Calculated properties

uncovered W(110) vs. NH₂/NH-terminated amorphous Si₃N₄ (4.3 and 4.3 per nm² respectively), initial uptake of triethylaluminium with no inhibitor, precursor at 10 Pa | transition-state theory on optB88-vdW//r²SCAN+rVV10 (no better than guessing on published processes) (remark: r2SCAN+rVV10 missed its lab check on sticking probabilities; first steps on ideal surfaces, not a film's selectivity; one patch of a glass that a learned potential made; the slab has a lower form; this approach missed its lab check on selectivity; uptake on W(110) may be too high) | log10 uptake rate on W(110) minus log10 uptake rate on Si₃N₄ at 150 °C: 0.0 | log10 uptake rate on W(110) minus log10 uptake rate on Si₃N₄ at 250 °C: 0.1 | log10 uptake rate on W(110) minus log10 uptake rate on Si₃N₄ at 350 °C: 0.6